## Mn4ZnC2P (space group P-6m2)
DFT (r2SCAN) results
magnetization: 0.094 T
spin polarization ratio at the Fermi level: 35 %

## PuZrF6 (space group Fm-3m)
DFT (r2SCAN) results
magnetization: 0.40 T
spin polarization ratio at the Fermi level: 100 %

## YbGeF7 (space group P21)
DFT (r2SCAN) results
magnetization: 0.10 T

## LaZrFe10 (space group Pmmm)
DFT (r2SCAN) results
magnetization: 1.55 T
spin polarization ratio at the Fermi level: -55 %

## Fr2CuBrCl3 (space group I4mm)
r2SCAN+rVV10 results
magnetization: 0.052 T
spin polarization ratio at the Fermi level: -100 %

## VSeS (space group R-3m)
r2SCAN+rVV10 results
magnetization: 0.21 T
spin polarization ratio at the Fermi level: 79 %

## Ba2LaRh4Sb3 (space group P-4m2)
DFT (r2SCAN) results
magnetization: 0.031 T
spin polarization ratio at the Fermi level: 2 %

## γ′-Fe4N (space group Pm-3m)
DFT (r2SCAN) results
magnetization: 2.33 T
spin polarization ratio at the Fermi level: -60 %
lab value: saturation magnetisation 1.75 T (293 K)

## La6Ag5Sb (space group Immm)
DFT (r2SCAN) results
magnetization: 0.068 T
spin polarization ratio at the Fermi level: 32 %

## MgCo2Al3 (space group P4/mmm)
DFT (r2SCAN) results
magnetization: 0.20 T
spin polarization ratio at the Fermi level: 35 %

## Tl3AgMn2Se6 (space group C2/m)
DFT (r2SCAN) results
magnetization: 0.26 T
spin polarization ratio at the Fermi level: 40 %

## K2Y2PuS6 (space group C2/m)
r2SCAN+rVV10 results
magnetization: 0.15 T

## Fe2Ni2Ga (space group R-3m)
DFT (r2SCAN) results
magnetization: 1.33 T
spin polarization ratio at the Fermi level: -63 %

## aubertite (CuAl(SO4)2Cl·14H2O)
r2SCAN+U+rVV10 results
magnetization: 0.023 T

## La4YAg (space group P4/mmm)
DFT (r2SCAN) results
magnetization: 0.024 T
spin polarization ratio at the Fermi level: -19 %

## Li3Mn2NpSe6 (space group C2/m)
DFT (r2SCAN) results
magnetization: 0.56 T
spin polarization ratio at the Fermi level: 100 %